β-phase Si3N4 (0001) surface with areal densities of 6.0 NH2/nm² and 6.0 NH/nm², band of the rock of CH3 bonded to Si (mixed with the antisymmetric Si-C stretch of CH3 bonded to Si; skeletal bend at Si bonded to two C and two N; the 2nd highest in wavenumber of 4 such; one mode per cell) at the reacting site after the step N-H* + SiMe3(NMe2) → N-SiMe2(NMe2)* + CH4, 1.5 nm² supercell | r²SCAN+rVV10 (remark: the product may have lower forms) | share of the named motion in the band: 36 %
hydroxylated α-Al2O3(0001) surface with 15.3 bridging OH groups per nm², Al atom (bonded to C, and to 2 O of the surface) of intact adsorbed AlMe, adsorbate coverage of 0.73 per nm² | r²SCAN ΔSCF on r²SCAN+rVV10 geometries (remark: not checked against measurements; at best metastable, as a reacted form is lower; a bond of the surface opens) | core-level Al 2p3/2 binding-energy shift (relative to Al bonded to C in gaseous AlMe): -4.77 eV | initial-state part of the Al 2p3/2 shift (relative to Al bonded to C in gaseous AlMe): -2.63 eV | final-state (screening) part of the Al 2p3/2 shift (relative to Al bonded to C in gaseous AlMe): -2.14 eV
H interstitial near the Al2O3/Al0.25Ga0.75N(0001) interface, 4.6 Å into the Al0.25Ga0.75N from interface 1, the Ga face, (0001), of Al0.25Ga0.75N against Al2O3, bonded to 1 N at charge +1, bonded to 1 Al + 2 Ga at charge -1 | HSE06 (remark: one site in one model; its depth differs with its charge; this method missed its lab check) | transition level above valence band of Al0.25Ga0.75N (+1/-1): 2.94 eV | transition level below conduction band of Al0.25Ga0.75N (+1/-1): 0.77 eV | transition level above valence band of amorphous Al2O3 (+1/-1): 3.15 eV | transition level below conduction band of amorphous Al2O3 (+1/-1): 2.29 eV
m-hafnium(IV) oxide, Hf-site vanadium, ground-state configuration in each charge state | r2SCAN (remark: not checked against measurements) | transition level above valence band (0/-1): 2.07 eV | pressure coefficient of the transition level's height above the valence band (0/-1): 21 meV/GPa | pressure coefficient of the transition level's depth below the conduction band (0/-1): -16 meV/GPa
polar Pca2₁ ZrO2 with cation-site fractions of 12.5% La and 12.5% Ta, fully relaxed, one Zr24La4Ta4O64 special quasirandom structure (SQS), single-domain, x_1 along the long axis and x_3 along P, with P referenced to fluorite | r2SCAN (remark: not checked against measurements; the polar phase is strongly distorted) | elastic constant C44: 64 GPa | elastic constant C55: 14 GPa | elastic constant C66: 52 GPa
gas-phase dissociative electron attachment e⁻ + InMe(NH2)2 → In(NH2)2⁻ + CH3 | ωB97M-V//ωB97X-D3(BJ) (remark: not checked against measurements) | thermochemical threshold energy at 0 K: 0.98 eV
[Sb(C2H3O2)(OH)3]⁻(aq), seesaw, singlet, ligand bound by 1 carboxyl O; ligand, in any protonation state: acetate | ωB97M-V/SMD//B3LYP-D4 with no outer waters | Wiberg bond order from Sb to the ligand's carboxyl O: 0.20 | lowest Wiberg bond order from Sb to hydroxide: 0.62 | highest Wiberg bond order from Sb to hydroxide: 0.71
a-SiO2 (4.1 OH/nm²), reaction O-H* + HfCp(NMe2)3 → O-Hf(C5H5)(NMe2)2* + HNMe2 (HfCp(NMe2)3 = (cyclopentadienyl)tris(dimethylamido)hafnium) at a full inhibitor layer of (dimethylamino)trimethylsilane (bound by SiMe3(NMe2) + H* → SiC3H9* + C2H7N; 2.8 per nm²), 10 Pa gas pressure, 1.45 nm² cell | transition-state theory on HSE06-D3(BJ)//r²SCAN+rVV10 (remark: not checked against measurements; a spectator ligand has slipped on or left its metal; from a constrained structure, not a true saddle; one patch of a glass that a learned potential made; the slab has a lower form; with estimated vibrations) | log10 of the reverse rate constant in s⁻¹ (250 °C): 8.6
gaseous AlMe, name: methylaluminium | binary-encounter-Bethe (BEB) theory on Hartree-Fock orbitals with an ωB97M-V threshold (remark: not checked against measurements) | electron-impact ionization rate coefficient (Maxwellian electrons, kT = 2 eV): 8.6e-16 m³/s | electron-impact ionization rate coefficient (Maxwellian electrons, kT = 3 eV): 4.4e-15 m³/s | electron-impact ionization rate coefficient (Maxwellian electrons, kT = 5 eV): 1.9e-14 m³/s | electron-impact ionization rate coefficient (Maxwellian electrons, kT = 10 eV): 7.1e-14 m³/s
Ni adatom on freestanding 1H-MoS2 (monolayer, ε = 6% biaxial tension) with one S vacancy on each side, nearest to each other | RPBE on r²SCAN+rVV10 geometries (remark: not checked against measurements; the saddle is unconfirmed; a lower path may be missing; leaving the opening costs more) | barrier to pass through the sheet from where it lands: 0.01 eV
monoclinic Li4Ba3Sn8 (C2/m, no. 12), r2SCAN-optimized geometry with lattice parameters b < c < a | r²SCAN + spin-orbit coupling + Boltzmann transport with a constant mean free path (remark: the same calculation in r2SCAN missed its lab check; a component's sign depends on the scattering that is assumed; so anisotropic that a polycrystal's value can lie far from the mean) | ordinary weak-field Hall coefficient at 295 K (negative if electron-like) (averaged over directions): -35.6 ×10⁻¹⁰ m³/C
Si-Si bond cleavage by aqueous OH⁻ in the Si(OSiH3)(SiH3)2-SiH3 cluster model of silicon beneath its native oxide, with 3 extra explicit water molecules and 1 M etchant, via an associative route | ωB97M-V/C-PCM//B3LYP-D4 (remark: this method missed its lab check; the change with temperature is unreliable; rough, as its top isn't a saddle) | log10 of the Eyring rate per bond in s⁻¹ (80 °C, 1 mol/L of etchant): 5.3
a-InGaZnO4, In atom (bonded to 6 O at 2.05 to 2.50 Å), quenched structure 4, no defects | HSE06 on r²SCAN geometries (remark: such values missed their lab check, which had only other elements; a learned potential made the glass) | quadrupole coupling C_Q of ¹¹⁵In: -122 MHz
Si36F8O68 model of FSG (SiOF) containing 7 atom % F, reaction Si-F + HF → Si-F + HF of one molecule with one Si-F bond, for one representative 1.58 Å bond, attacked Si with Si–F 1.58 Å and Si–O 1.60, 1.61 and 1.61 Å, leaving F bonded to 1 Si | PBE0-D3(BJ) on r²SCAN+rVV10 geometries (remark: the same calculation in r2SCAN+rVV10 missed its lab check on reaction energies; the glass is a bond-switching model; an exchange, so it measures only a rearrangement of the glass) | reaction energy (from the free gas and the empty glass, with the by-product removed to the gas, negative if favourable): 0.00 eV
gas-phase dissociation c-C4H3F5 → C4H2F5 (SMILES FC1[CH]C(F)(F)C1(F)F) + H, parent molecule: 1,1,2,2,3-pentafluorocyclobutane | B2GP-PLYP-D3(BJ)//ωB97X-D3(BJ) (remark: not checked against measurements) | bond dissociation energy at 0 K: 4.32 eV
rutile tin(IV) oxide (P42/mnm, no. 136), Sn-site Ru, ground-state configuration in each charge state | HSE06 (remark: the supercell may bias an open shell's anisotropy; not checked against measurements) | lowest principal value of the elastic dipole (positive if it expands the crystal) (charge +1, Fermi level at the valence band top): -9.5 eV | middle principal value of the elastic dipole (positive if it expands the crystal) (charge +1, Fermi level at the valence band top): -8.2 eV | highest principal value of the elastic dipole (positive if it expands the crystal) (charge +1, Fermi level at the valence band top): -3.9 eV